Computed values

LiTi2N3 (No. 63); SCAN (remark: doubtful: it includes the strain energy of another functional's geometry); enthalpy of formation -1.57 eV atom⁻¹
Ga2SeS (P-6m2); PBE+D3(BJ); volume per atom 22.8 Å³/atom
NiZnSn2 (No. 164), under biaxial strain of -2% in the (0001) plane; PBEsol; theoretical band gap 0.00 eV
AgLi3O8 (No. 38); revPBE+D3(BJ); density of states within about 0.4 eV of the Fermi energy 0.346 states/eV per atom
Na2BiNbO6 (R-3), at 2 GPa; r2SCAN; electron effective mass m* 0.44 mₑ
NaLaHf2O6 (No. 123); SevenNet-0 (machine-learned potential); compression modulus 171 GPa
Ga2AlN3 (No. 156); PBE; hole eff. mass (directional harmonic avg.) 0.487 mₑ
Sb2AlP3 (No. 187); PBEsol; density of states within about 0.2 eV of the Fermi energy 0.300 states/eV per atom
Ga4N3As (No. 25); PBEsol (remark: doubtful: the k-mesh, or the interpolation on it, may be too coarse); density of states within about 0.2 eV of the Fermi energy 0.088 states/eV per atom
TaPt3S2Se6 (No. 6); PBE+D3(BJ); a 8.229 Å; unit-cell parameter b 3.613 Å; lattice parameter c 8.261 Å; theoretical density 8.902 g/cm^3; average nearest-neighbor distance 2.459 Å; angle between the a and c axes of the conventional cell 97.86 deg
Sr2MnFeO6 (P4/mmm), +0.75% biaxial strain in the (001) plane; PBEsol; a 3.822 Å; lattice parameter c 7.558 Å; theoretical density 5.747 g/cm^3; average nearest-neighbor distance 2.055 Å; shortest bond length from O to its first coordination sphere 1.880 Å; longest O bond length in the first coordination shell 1.911 Å
Hf8O13 (R-3), +0.8% biaxial strain in the (10-10) plane; PBEsol (remark: doubtful); electron effective mass m* 0.69 mₑ
LiBSe2 (No. 156), under biaxial strain of -1.5% in the (0001) plane; GW (G₀W₀@PBE) (remark: doubtful: the step to a band edge, which was taken from another method's bands, may not hold here); theoretical direct band gap 1.069 eV
VSnS2Se2 (P3m1); rev-vdW-DF2; theoretical density 4.976 g/cm^3; average nearest-neighbor distance 2.530 Å; a 3.575 Å; lattice parameter c 11.81 Å; average distance from the V site to its 6 nearest neighbors 2.486 Å
TiAsCl (No. 156), under biaxial strain of -1% in the (0001) plane; PBE+SOC; theoretical band gap 0.34 eV
HfTiVN3 (No. 156); r2SCAN; a 3.067 Å; lattice parameter c 7.334 Å; theoretical density 8.876 g/cm^3; average nearest-neighbor distance 2.134 Å; shortest bond length from V to its first coordination sphere 2.102 Å; longest V bond length in the first coordination shell 2.139 Å